crystal, symmetry, method, volume per atom [Å³/atom]
ZnHfN2, P3m1, PBEsol, 11.9